Computed values

crystal; case; method; remark; result
Ir(acac)(CO)2 adsorbed on the (211) surface of Ir precovered by H at 5.5 per nm²; 1.82 nm² cell, acac: acetylacetonate; rev-vdW-DF2; "this method missed its lab check on clean surfaces; an adsorbed state may be short-lived"; "adsorption energy, with more negative values meaning stronger binding -2.86 eV; change in adsorption energy relative to the clean surface (positive = weaker binding) 1.50 eV"
atomic I adsorbate on the Si termination of NbSi2(10-12) after preadsorption of CH3 to a surface density of 7.8 per nm²; 1.53 nm² cell; RPBE//rev-vdW-DF2; "the same calculation in rev-vdW-DF2 missed its lab check on clean surfaces; the surface itself rearranges; may include a further rebuilding of the surface"; "adsorption energy, with more negative values meaning stronger binding -1.96 eV; change in adsorption energy relative to the clean surface (positive = weaker binding) 0.30 eV"
CH3F adsorbed on the Al-terminated NiAl(100) surface; -; r²SCAN+rVV10//rev-vdW-DF2; the same calculation in rev-vdW-DF2 missed its lab check; "adsorption energy, with more negative values meaning stronger binding -0.52 eV; formation energy (gas-phase references: CH4, HF, H2) 0.68 eV"
Al(CH3)3 adsorbed on Ru(0001) precovered with 11.8 F per nm²; 1.02 nm² cell; RPBE//rev-vdW-DF2; "the same calculation in rev-vdW-DF2 missed its lab check on clean surfaces; it may split as it lands"; adsorption energy, with more negative values meaning stronger binding 0.32 eV
N2 adsorbed on Rh(111) precovered with 6.0 Cl per nm²; 1.01 nm² cell; rev-vdW-DF2; this method missed its lab check on clean surfaces; "adsorption energy, with more negative values meaning stronger binding -0.62 eV; change in adsorption energy relative to the clean surface (positive = weaker binding) 0.02 eV"
WF6 adsorbed on GaN(10-10), with one NH2 on each top Ga and one H on each top N; coverage 1.01 per nm², intact; r²SCAN+rVV10; "not checked against measurements; a bond of the surface opens"; Ead (negative values indicate attraction to the surface) -1.60 eV
BCl3 on hydroxyl-covered monoclinic ZrO2 (-111) with μ1-OH, bridging OH and H2O densities of 2.3, 2.3 and 2.3 nm⁻², respectively; coverage 0.75 per nm², intact; r²SCAN+rVV10; "not checked against measurements; a bond of the surface opens"; Ead (negative values indicate attraction to the surface) -2.16 eV
Si3H8 adsorbed on the Si-terminated (112) surface of tetragonal WSi2 precovered with Si at 14.5 nm⁻²; 1.24 nm² cell; r²SCAN+rVV10//rev-vdW-DF2; "the same calculation in rev-vdW-DF2 missed its lab check on clean surfaces; the surface itself rearranges; the layer rearranges into a lower form than its reference; an adsorbed state may be short-lived; the search may have missed a lower arrangement of the layer"; "adsorption energy, with more negative values meaning stronger binding -0.80 eV; change in adsorption energy relative to the clean surface (positive = weaker binding) -0.28 eV"
Si2Cl6 adsorption on Ge(100)-2×1 with a single H on each atom of every dimer; coverage 0.78 per nm², intact; HSE06-D3//r²SCAN+rVV10; not checked against measurements; Ead (negative values indicate attraction to the surface) -0.75 eV
Al(CH3)3/Al-terminated RuAl(100) with an F precoverage of 13.0 nm⁻²; 1.07 nm² cell; RPBE//rev-vdW-DF2; "the same calculation in rev-vdW-DF2 missed its lab check on clean surfaces; the surface itself rearranges; the layer rearranges into a higher form than its reference, and a lower one may exist"; adsorption energy, with more negative values meaning stronger binding 0.11 eV
W(NtBu)2(NMe2)2 adsorbed on hydroxylated wurtzite ZnO(0001), with 5.6 bridging OH per nm²; coverage 0.69 per nm², intact; RPBE-D3//r²SCAN+rVV10; "not checked against measurements; the slab has an unscreened polarization field; a bond of the surface opens"; Ead (negative values indicate attraction to the surface) -2.67 eV
NO adsorbed on Mo(110) precovered with 1.1 PhMe per nm²; 1.75 nm² cell; rev-vdW-DF2; this method missed its lab check on clean surfaces; adsorption energy, with more negative values meaning stronger binding -3.87 eV
CoCp2 adsorbed on bare β-Si3N4(0001); coverage 0.67 per nm², intact; ωB97M-V//r²SCAN+rVV10; "not checked against measurements; partly dissociated, with a bond stretched by over 18%; the surface is metastable, as it has a lower form"; Ead (negative values indicate attraction to the surface) -3.79 eV